BEEF-vdW run on NiAs-type MnAs finished: net magnetization = 1.64 μB per atom; vs lab value: saturation moment per atom 1.7 μB (NiAs type, extrapolated to 0 K, magnetization)
HSE06+D3 run on green phase BaEr₂CuO₅ (remark: in its own antiferromagnetic order; 4f moments left out) finished: net magnetization = 0.00 μB per atom
r²SCAN0 run on Mo finished: net magnetization = 0.00 μB per atom
B3LYP run on WCl₄ (C2/m) finished: net magnetization = 0.00 μB per atom